Computed values

| formula | system | theory | remark | ΔΔE_ads vs. clean surface (positive = weaker binding) [eV] |
|---|---|---|---|---|
| C6H6(ads) on TiSi2(111) (C54 phase, Si termination) with a precoverage of 18.4 Si/nm² | 1.36 nm² cell | RPBE//rev-vdW-DF2 | the same calculation in rev-vdW-DF2 missed its lab check on clean surfaces; the surface itself rearranges; the layer rearranges into a lower form than its reference; an adsorbed state may be short-lived; the layer is metastable; it binds differently on the clean surface | 0.19 |